First-principles data

At the DFT-r2SCAN level, Al3NAs2 in P3m1, #156 shows a frequency of the lowest Γ-point optical mode (negative values denote imaginary frequencies) of 69.61 cm-1.
According to DFT-HSE06, HfZrMoCu in F-43m has a frequency of the lowest Γ-point optical mode (negative values denote imaginary frequencies) of 150.6 cm-1.
According to DFT-HSE06, Pb2CuO2F2 in I4/mmm, #139 has a frequency of the lowest Γ-point optical mode (negative values denote imaginary frequencies) of -63.16 cm-1.
According to DFT-r2SCAN, Mg5SSe4 in Immm, #71 ([010] axis strained uniaxially by +2.4%) has a frequency of the lowest Γ-point optical mode (negative values denote imaginary frequencies) of 66.57 cm-1.